Simulation summary

At the PET-OMat-S (machine-learned potential) level, ScMoGa$_2$ in Pmm2 (-1% biaxial strain in the (001) plane) shows a ΔE vs. the undeformed cell of 2.224 meV per atom and an average of the two in-plane principal stresses (tension taken as positive) of -2.033 GPa.
At the PBEsol level, PtPdSi$_2$ in P2$_1$/m (-3% biaxial strain in the (001) plane, other dimensions held) shows a DOS within ~0.2 eV of E$_F$ of 0.230 states/eV per atom and an average of the two in-plane principal stresses (tension taken as positive) of -14.28 GPa.
At the vdW-DF-cx level, TaMo$_3$S$_7$Te in Cm (-1.5% biaxial strain in the (100) plane, other dimensions held) (remark: doubtful) shows a DOS within ~0.4 eV of E$_F$ of 0.277 states/eV per atom.
According to revTPSS, MgCuW$_2$O$_8$ in P2 (remark: doubtful: it includes the strain energy of another functional's geometry) has a heat of formation of -1.91 eV/atom.
According to r2SCAN, NdFeS$_3$ in Pm-3m (remark: doubtful: it includes the strain energy of another functional's geometry) has a heat of formation of -1.08 eV/atom.
At the PBE level, Ti$_2$Mo$_2$Co$_5$Ni in P4/mmm shows a calculated density of 8.294 g cm⁻³, a mean nearest-neighbour distance of 2.531 angstrom, an a-axis lattice constant of 3.004 angstrom, a c-axis lattice parameter of 14.22 angstrom and a mean distance d$_{avg}$ of the 9 nearest atoms from the Mo site of 2.588 angstrom.
According to LDA, inverse perovskite Ba$_3$PbO has a heat of formation of -1.60 eV/atom.
At the PBEsol level, HfSiO$_4$ (hafnium silicate) in Pmn2$_1$ (on the lattice of GeSiO4) shows a theoretical E$_g$ (direct) of 2.544 eV.
At the PW91 level, LiTaO3 in Cmcm shows a theoretical E$_g$ (direct) of 3.753 eV. Experimentally, LiTaO3 (R3c) has a smallest direct gap of 4.9 eV (298 K).
According to GFN1-xTB (tight binding), 2H-tungsten diselenide in P6$_3$/mmc (+2.4% biaxial strain in the (0001) plane) has a ΔE vs. the undeformed cell of 13.10 meV per atom and an average of the two in-plane principal stresses (tension taken as positive) of 4.465 GPa.
According to SevenNet-0 (machine-learned potential), Hf6C5N in P-3m1 has a compression modulus of 253 GPa.
At the PBE level, HfTiO$_4$ (hafnium titanate) in I-4m2 (+1.5% shear strain between [110] and [001]) (remark: doubtful: the cells may differ in a second way, such as a distortion that only some of them made, so their differences needn't come from the stated change; without LO-TO splitting) shows a highest Γ-point phonon frequency of 667 cm-1.
According to PBE+U, Ba$_6$Mn$_5$O$_{15}$ in R3 has a heat of formation of -2.57 eV/atom.
According to PBEsol, In$_3$ScN$_4$ in R3m has a second-order elastic constant C$_{33}$ of 234.3 GPa, a second-order elastic constant C$_{44}$ of 40.43 GPa, a Poisson's ratio (Hill) of 0.341, a longitudinal sound velocity v$_l$ (polycrystalline) of 5.788 km s⁻¹, a polycrystalline shear wave velocity of 2.844 km s⁻¹ and a Debye temperature from elastic wave velocities of 384.4 K.
At the revTPSS level, Sr4BiSb in Cmmm (remark: doubtful: it includes the strain energy of another functional's geometry) shows a total-energy difference E − E(ordered I4mm) of 0.239 meV per atom.
According to PBEsol, Ga$_2$Al$_2$P$_3$As in Pm has a conduction-band effective mass of 0.35 mₑ.
According to PET-MAD-S 1.6 (machine-learned potential), HfZrTi$_2$O$_8$ in Cmm2 (-1% uniaxial strain along [100]) has a ΔE vs. the undeformed cell of 1.451 meV per atom and a uniaxial stress (tension positive) of -4.078 GPa.
At the LDA level, Al$_4$As$_3$ in R-3m (remark: doubtful: it includes the strain energy of another functional's geometry) shows a heat of formation of -0.19 eV/atom.
At the PET-OMat-S (machine-learned potential) level, PbFe$_2$SnO$_6$ in P4/mmm shows a lowest zone-center optical phonon frequency (negative if imaginary) of -150.8 cm-1.
According to r2SCAN, HfMoN$_2$ in P-6m2 has a DOS within ~0.2 eV of E$_F$ of 0.549 states/eV per atom and a mean magnitude of the group velocity on the Fermi surface of 2.645 10⁵ m/s.
At the PBEsol level, MnFePd$_3$Co$_3$ in Amm2 shows a total magnetic moment per atom of 1.56 Bohr magnetons per atom.
According to PBE+D3(BJ), cubic lithium bismuthide (remark: without LO-TO splitting) has a highest Γ-point phonon frequency of 344 cm-1.
According to PBE, AlGaPAs in C2 (remark: doubtful: it includes the strain energy of another functional's geometry) has a total-energy difference E − E(ordered P-4m2) of 0.269 meV per atom.
According to PBE, Pb$_2$SSe in Imma has an average volume per atom of 28.6 Å3/atom.